First-principles data

Formula & Symmetry & Theory & Largest principal value of the r2SCAN BTE lattice thermal conductivity tensor at 300 K [W m⁻¹ K⁻¹] \\
\hline
K2CuP & Cmcm & DFT (r2SCAN) & 2.01 \\
Na₃O₄Sb & No. 13 & DFT (r2SCAN) & 4.08 \\
BiSb₃Se₆ & No. 11 & r2SCAN+rVV10 & 0.99 \\
Cu2ZnGeTeS3 & Cm & DFT (r2SCAN) & 7.29 \\